First-principles data

Ge on Zr's site in ZrO2 (Pca21) (in the growth that favours it most, with chemical potentials relative to the elements of -3.51 eV for Ge and -8.99 eV for Zr) was studied in r2SCAN with HSE06 band edges + a polaron self-interaction correction (remark: not checked against measurements), where its E_f(q = +1, E_F = E_VBM) equals 0.57 eV.

The Hf_In defect in InN (μ_Hf = -4.1 eV and μ_In = 0 eV, referenced to the elements) was studied in r2SCAN with HSE06 band edges (remark: an unsure finite-size correction; not checked against measurements), where its E_f(q = +1, E_F = E_VBM) equals -1.31 eV and its formation energy with the Fermi level at midgap equals -0.97 eV.

Within r2SCAN+rVV10 with HSE06 band edges, As on Cd's site in wurtzite CdS (P63mc) (in the growth that favours it most, with chemical potentials relative to the elements of 0 eV for As and -1.25 eV for Cd) (remark: not checked against measurements) is found to have an E_f(q = +2, E_F = E_VBM) of -0.24 eV, an E_f(q = +1, E_F = E_VBM) of 0.02 eV, an E_f(q = 0, E_F = E_VBM) of 1.89 eV, an E_f(q = -1, E_F = E_VBM) of 4.33 eV and a formation energy with the Fermi level at midgap of 1.13 eV.

Within r2SCAN with HSE06 band edges, the As_P defect in GaP (best-case growth conditions for incorporation, μ_As = -0.9 eV and μ_P = -1.05 eV with the elemental standard states as zero) (remark: not checked against measurements) is found to have an E_f(q = 0, E_F = E_VBM) of 0.06 eV and a formation energy with the Fermi level at midgap of 0.06 eV.

Within r2SCAN with HSE06 band edges, the Taᵢ defect in YAG (Y₃Al₅O₁₂) (dopant-favourable growth limit, μ_Ta − μ_Ta(elemental) = 0 eV) (remark: a lower state may be missing; not checked against measurements) is found to have an E_f(q = +2, E_F = E_VBM) of -0.18 eV, an E_f(q = +1, E_F = E_VBM) of 4.90 eV, an E_f(q = 0, E_F = E_VBM) of 10.59 eV and an E_f(q = -1, E_F = E_VBM) of 16.19 eV.

The Feᵢ defect in zincblende BP (dopant-favourable growth limit, μ_Fe − μ_Fe(elemental) = -0.23 eV) was studied in r2SCAN with HSE06 band edges (remark: a lower state may be missing; not checked against measurements), where its E_f(q = +2, E_F = E_VBM) equals 3.40 eV, its E_f(q = +1, E_F = E_VBM) equals 3.09 eV, its E_f(q = 0, E_F = E_VBM) equals 3.56 eV, its E_f(q = -1, E_F = E_VBM) equals 5.65 eV, its E_f(q = -2, E_F = E_VBM) equals 8.29 eV and its formation energy with the Fermi level at midgap equals 3.56 eV.

The Na_Ge defect in zincblende Ge₀.₅Si₀.₅ (best-case growth conditions for incorporation, μ_Na = -0.42 eV and μ_Ge = 0 eV with the elemental standard states as zero) was studied in r2SCAN with HSE06 band edges + a hydrogenic model with r2SCAN's band mass (remark: not converged with the cell's size; not checked against measurements), where its E_f(q = 0, E_F = E_VBM) equals 4.97 eV.

Within HSE06, the La_Ga defect in GaSb (Δμ_i = 0 for all elements, relative to the elemental phases) (remark: an unsure finite-size correction; not converged with the cell's size; a hybrid suits this metal reservoir poorly; not checked against measurements) is found to have an E_f(q = +2, E_F = E_VBM) of -0.20 eV.

Within HSE06, the Nb_Hf defect in HfO₂ (No. 29) (Δμ_i = 0 for all elements, relative to the elemental phases) (remark: an unsure finite-size correction; a hybrid suits this metal reservoir poorly; not checked against measurements) is found to have an E_f(q = -5, E_F = E_VBM) of 30.11 eV.

Within r2SCAN with HSE06 band edges, the Ptᵢ defect in ordered Ge₀.₂₅Si₀.₇₅ (No. 115) (ordered alloy, under the most favorable growth conditions for the defect, Δμ_Pt = -1.38 eV relative to the elemental phase) (remark: a lower state may be missing; the defect may not keep this charge in a larger cell; not checked against measurements) is found to have an E_f(q = +2, E_F = E_VBM) of 3.00 eV and an E_f(q = +1, E_F = E_VBM) of 2.67 eV.

The Sb_Ga defect in GaAs (best-case growth conditions for incorporation, μ_Sb = 0 eV and μ_Ga = -0.9 eV with the elemental standard states as zero) was studied in r2SCAN with HSE06 band edges (remark: not checked against measurements), where its E_f(q = +2, E_F = E_VBM) equals 0.29 eV, its E_f(q = +1, E_F = E_VBM) equals 0.95 eV, its E_f(q = 0, E_F = E_VBM) equals 2.04 eV, its E_f(q = -1, E_F = E_VBM) equals 3.81 eV, its E_f(q = -2, E_F = E_VBM) equals 5.61 eV and its formation energy with the Fermi level at midgap equals 1.63 eV.

Within r2SCAN+rVV10 with HSE06 band edges, In on W's site in 2H-WS2 (P63/mmc) (in the growth that favours it most, with chemical potentials relative to the elements of -1.93 eV for In and -2.74 eV for W) (remark: not checked against measurements) is found to have an E_f(q = +1, E_F = E_VBM) of 4.44 eV, an E_f(q = 0, E_F = E_VBM) of 4.19 eV, an E_f(q = -1, E_F = E_VBM) of 4.64 eV, an E_f(q = -2, E_F = E_VBM) of 5.77 eV, an E_f(q = -3, E_F = E_VBM) of 7.49 eV and a formation energy with the Fermi level at midgap of 3.85 eV.